Computed values

Compound; System; Method; Result
reactant-side complex (gas-phase ligand exchange, WCl6 + AlI3 → WCl5I + AlClI2); 2S+1 = 1; ωB97X-D3(BJ); "S_rel (298 K, 1 bar, separated reactants as zero) -160.0 J/(mol K); Hirshfeld group charge Q of the atoms originating from the first reactant 0.32 e"
intermediate of the gas-phase ligand exchange Rh(cod)Cp + AlCl3 → Rh(cod)Cl + AlCpCl2; "singlet, with both the old and the new bonds; cod: 1,5-cyclooctadiene"; ωB97X-D3(BJ); "S_rel (298 K, 1 bar, separated reactants as zero) -179.8 J/(mol K); Hirshfeld group charge Q of the atoms originating from the first reactant 0.25 e"
reactant complex (RC) for MoOF4 + C6H5OH → MoO(OC6H5)F3 + HF in the gas phase; "singlet; second reactant: a molecular model of a phenolic hydroxyl; surface modeled: an oxidised carbon mask, or a resist"; ωB97X-D3(BJ); "S_rel (298 K, 1 bar, separated reactants as zero) -156.5 J/(mol K); Hirshfeld group charge Q of the atoms originating from the first reactant -0.15 e"
reactant complex of the gas-phase reaction Al(CH3CH(CH3)O)(CH3)2 + SiH3OH → Al(OSiH3)(CH3)2 + CH3CH(CH3)OH; "singlet; second reactant: a molecular model of a lone silanol, in its smallest model; surface modeled: silica"; ωB97X-D3(BJ); "S_rel (298 K, 1 bar, separated reactants as zero) -179.2 J/(mol K); Hirshfeld group charge Q of the atoms originating from the first reactant -0.22 e"
the product complex of the gas-phase abstraction NbBr5 + SiH3 → NbBr4 + SiH3Br; doublet; ωB97X-D3(BJ); "S_rel (298 K, 1 bar, separated reactants as zero) -131.7 J/(mol K); Hirshfeld group charge Q of the atoms originating from the first reactant -0.15 e; net spin population on the first reactant fragment 0.99"
reactant-complex minimum on the gas-phase potential energy surface for the addition WOCl4 + CH3OH → W(CH3O)(OH)Cl4; 2S+1 = 1; ωB97X-D3(BJ); "S_rel (298 K, 1 bar, separated reactants as zero) -146.1 J/(mol K); Hirshfeld group charge Q of the atoms originating from the first reactant -0.17 e"
complex of IrHCl2 with SiH3SiH2Cl formed when IrCl3 and Si2H6 exchange ligands in the gas phase; triplet spin state; ωB97X-D3(BJ); "S_rel (298 K, 1 bar, separated reactants as zero) -161.4 J/(mol K); iridium–silicon interatomic distance for the additional bond joining the reactants 2.96 angstrom; Mayer bond index of the additional Ir–Si bond joining the two reactants 0.15; iridium–hydrogen interatomic distance for the additional bond joining the reactants 1.89 angstrom; Mayer bond index of the additional Ir–H bond joining the two reactants 0.21; Hirshfeld group charge Q of the atoms originating from the first reactant -0.22 e"
product complex for the gas-phase abstraction reaction NbCl5 + CH3 → NbCl4 + CH3Cl; calculated as a doublet; ωB97X-D3(BJ); "S_rel (298 K, 1 bar, separated reactants as zero) -115.0 J/(mol K); Hirshfeld group charge Q of the atoms originating from the first reactant -0.14 e; net spin population on the first reactant fragment 1.00"
reactant complex of the gas-phase reaction Mo(MeCp)(CO)2(NO) + Si(OH)4 → Mo(OSi(OH)3)(CO)2(NO) + MeCpH; "singlet; second reactant: a molecular model of a silanol, in a model with no Si-H; surface modeled: silica; MeCpH: 1-methylcyclopentadiene"; ωB97X-D3(BJ); "S_rel (298 K, 1 bar, separated reactants as zero) -170.8 J/(mol K); Hirshfeld group charge Q of the atoms originating from the first reactant 0.05 e"
reactant complex of the gas-phase abstraction Al(CH3CH(CH3)O)(CH3)2 + OH → Al(CH3CH(CH2)O)(CH3)2 + H2O; calculated as a doublet; ωB97X-D3(BJ); "S_rel (298 K, 1 bar, separated reactants as zero) -142.6 J/(mol K); aluminum–oxygen interatomic distance for the additional bond joining the reactants 1.72 angstrom; Mayer bond index of the additional Al–O bond joining the two reactants 1.17; Hirshfeld group charge Q of the atoms originating from the first reactant 0.26 e; net spin population on the first reactant fragment 0.97"
intermediate of the gas-phase ligand exchange Ir(acac)(cod) + BH3 → IrH(cod) + BH2OC(CH3)(CHC(CH3)(O)); "singlet, with both the old and the new bonds; acac: acetylacetonate, cod: 1,5-cyclooctadiene"; ωB97X-D3(BJ); "S_rel (298 K, 1 bar, separated reactants as zero) -153.5 J/(mol K); iridium–boron interatomic distance for the additional bond joining the reactants 2.24 angstrom; Mayer bond index of the additional Ir–B bond joining the two reactants 0.26; iridium–hydrogen interatomic distance for the additional bond joining the reactants 1.87 angstrom; Mayer bond index of the additional Ir–H bond joining the two reactants 0.26; Hirshfeld group charge Q of the atoms originating from the first reactant 0.16 e"
an intermediate of the gas-phase silylation Ru(MeCp)2 + SiH4 → Ru(MeCp)(SiH3) + MeCpH; "singlet, whose only reacting bonds are the old Ru-C and the new Ru-Si; MeCpH: 1-methylcyclopentadiene"; ωB97X-D3(BJ); "S_rel (298 K, 1 bar, separated reactants as zero) -130.8 J/(mol K); ruthenium–hydrogen interatomic distance for the additional bond joining the reactants 1.58 angstrom; Mayer bond index of the additional Ru–H bond joining the two reactants 0.75; Hirshfeld group charge Q of the atoms originating from the first reactant 0.23 e"
complex of TiHCl3 with AlH2(CH3) formed when Ti(CH3)Cl3 and AlH3 exchange ligands in the gas phase; 2S+1 = 1; ωB97X-D3(BJ); "S_rel (298 K, 1 bar, separated reactants as zero) -135.6 J/(mol K); titanium–aluminum interatomic distance for the additional bond joining the reactants 2.94 angstrom; Mayer bond index of the additional Ti–Al bond joining the two reactants 0.24; titanium–hydrogen interatomic distance for the additional bond joining the reactants 1.77 angstrom; Mayer bond index of the additional Ti–H bond joining the two reactants 0.56; chlorine–aluminum interatomic distance for the additional bond joining the reactants 2.26 angstrom"
the reactant complex of the gas-phase addition RuOF4 + NH3 → Ru(NH2)(OH)F4; singlet; ωB97X-D3(BJ); "S_rel (298 K, 1 bar, separated reactants as zero) -139.9 J/(mol K); Hirshfeld group charge Q of the atoms originating from the first reactant -0.32 e"
reactant complex (RC) of the protolysis Ga(CH3)3(g) + H2O2(g) → Ga(CH3)2(OOH)(g) + CH4(g); 2S+1 = 1; ωB97X-D3(BJ); "S_rel (298 K, 1 bar, separated reactants as zero) -147.8 J/(mol K); Hirshfeld group charge Q of the atoms originating from the first reactant -0.15 e"
product complex of the gas-phase reaction Si(OCH3)3(CH2CH2CH3) + Si(NH2)4 → Si(NH2)3(NHSi(OCH3)2(CH2CH2CH3)) + CH3OH; "singlet; second reactant: a molecular model of an amino group; surface modeled: silicon nitride"; ωB97X-D3(BJ); "S_rel (298 K, 1 bar, separated reactants as zero) -167.6 J/(mol K); Hirshfeld group charge Q of the atoms originating from the first reactant -0.07 e"
intermediate formed when MoO2Br2 undergoes gas-phase ligand exchange with AlH(CH3)2 to yield MoH(O)2Br and Al(CH3)2Br; singlet, both breaking and forming bonds present; ωB97X-D3(BJ); "S_rel (298 K, 1 bar, separated reactants as zero) -171.3 J/(mol K); molybdenum–aluminum interatomic distance for the additional bond joining the reactants 3.13 angstrom; Mayer bond index of the additional Mo–Al bond joining the two reactants 0.18; Hirshfeld group charge Q of the atoms originating from the first reactant -0.03 e"
the reactant complex of the gas-phase addition MoO2(acac)2 + HCl → MoO(acac)2(OH)Cl; "singlet; acac: acetylacetonate"; ωB97X-D3(BJ); "S_rel (298 K, 1 bar, separated reactants as zero) -129.8 J/(mol K); Hirshfeld group charge Q of the atoms originating from the first reactant 0.06 e"
complex of MoO2(CH3)I with Al(CH3)2I formed when MoO2I2 and Al(CH3)3 exchange ligands in the gas phase; 2S+1 = 1; ωB97X-D3(BJ); "S_rel (298 K, 1 bar, separated reactants as zero) -176.4 J/(mol K); oxygen–aluminum interatomic distance for the additional bond joining the reactants 1.85 angstrom; Mayer bond index of the additional O–Al bond joining the two reactants 0.65; Hirshfeld group charge Q of the atoms originating from the first reactant -0.02 e"
intermediate of the gas-phase ligand exchange Ru(C2H5)Cp(CO)2 + AlCl3 → Ru(C2H5)Cl(CO)2 + AlCpCl2; singlet, both breaking and forming bonds present; ωB97X-D3(BJ); "S_rel (298 K, 1 bar, separated reactants as zero) -180.4 J/(mol K); ruthenium–chlorine interatomic distance for the additional bond joining the reactants 2.52 angstrom; Mayer bond index of the additional Ru–Cl bond joining the two reactants 0.42; Hirshfeld group charge Q of the atoms originating from the first reactant 0.09 e"
reactant complex (RC) of WCl5(g) + Si(OH)(NH2)3(g) → W(OSi(NH2)3)Cl4(g) + HCl(g); "doublet; second reactant: a molecular model of a silanol on nitride; surface modeled: silicon nitride"; ωB97X-D3(BJ); "S_rel (298 K, 1 bar, separated reactants as zero) -187.3 J/(mol K); tungsten–nitrogen interatomic distance for the additional bond joining the reactants 2.25 angstrom; Mayer bond index of the additional W–N bond joining the two reactants 0.52; Hirshfeld group charge Q of the atoms originating from the first reactant -0.20 e; net spin population on the first reactant fragment 0.98"
reactant-side complex along the gas-phase abstraction path from WCl5 + CH3 to WCl4 + CH3Cl; triplet spin state; ωB97X-D3(BJ); "S_rel (298 K, 1 bar, separated reactants as zero) -112.6 J/(mol K); tungsten–carbon interatomic distance for the additional bond joining the reactants 2.78 angstrom; Mayer bond index of the additional W–C bond joining the two reactants 0.40; Hirshfeld group charge Q of the atoms originating from the first reactant -0.12 e; net spin population on the first reactant fragment 1.26"
an intermediate of the gas-phase ligand exchange HfF4 + AlCl3 → HfClF3 + AlCl2F; singlet, with both the old and the new bonds; ωB97X-D3(BJ); "S_rel (298 K, 1 bar, separated reactants as zero) -151.7 J/(mol K); Hirshfeld group charge Q of the atoms originating from the first reactant -0.01 e"
the reactant complex of the gas-phase abstraction Ir(EtCp)(chd) + OH → Ir(cyclo[CH2CHCHCHCHCH])(EtCp) + H2O; "doublet; chd: 1,3-cyclohexadiene"; ωB97X-D3(BJ); "S_rel (298 K, 1 bar, separated reactants as zero) -134.5 J/(mol K); iridium–oxygen interatomic distance for the additional bond joining the reactants 1.96 angstrom; Mayer bond index of the additional Ir–O bond joining the two reactants 0.92; Hirshfeld group charge Q of the atoms originating from the first reactant 0.20 e; net spin population on the first reactant fragment 0.83"